With transition-state theory on r2SCAN+rVV10, we obtain for the reaction O-H* + HfCp(OMe)3 → O-Hf(OMe)3* + CpH (HfCp(OMe)3 = (cyclopentadienyl)trimethoxohafnium) at a full inhibitor layer of aniline (bound by aniline + OH* → C6H6N* + H2O; 4.2 per nm²) on a-HfO2 with a surface OH coverage of 6.7 per nm² (1.19 nm² supercell, gas pressure 10 Pa) (remark: not checked against measurements; from a constrained structure, not a true saddle; one patch of a glass that a learned potential made; with estimated vibrations) a log10(A / s⁻¹) for the reaction from the adsorbed state at 250 °C of 7.3 and a base-10 logarithm of the unimolecular rate constant from the adsorbed state in s⁻¹ at 250 °C of -27.9.